{"compound": "Ga₂HgSe₂ (010)", "space_group": "C2/m", "system": "9.3 Å thick layer", "method": "GGA-PBEsol", "VBM depth below vacuum [eV]": 5.0}
{"compound": "Mo₄S₅Se₂Te", "system": "neutral Se vacancy (site 2 of 2) in a sheet, 36-atom host supercell", "method": "HISS", "remark": "doubtful", "VBM depth below vacuum [eV]": 5.8}
{"compound": "SbSeCl", "system": "sheet", "method": "r2SCAN+D3(BJ)", "remark": "doubtful", "VBM depth below vacuum [eV]": 6.0}
{"compound": "Ge5SSe3Te", "space_group": "R3m", "system": "(11-20) surface, 7.9 Å film", "method": "r²SCAN", "VBM depth below vacuum [eV]": 5.1}